Compound, System, Method, Mean bond length from Sb to the ligand's phosphoryl O [Å], Mean bond length from Sb to hydroxide [Å], Mean bond length from Sb to water [Å], Number of hydrogen bonds donated to the outer waters, Number of hydrogen bonds accepted from the outer waters
water-solvated [Sb(H2PO4)2(OH)(H2O)] complex, "seesaw, singlet, ligand bound by 2 phosphoryl O, protonated at phosphoryl O ×4; ligand, in any protonation state: phosphate", B3LYP-D4/C-PCM with 12 explicit outer waters, 2.093, 2.020, 2.409, 5, 6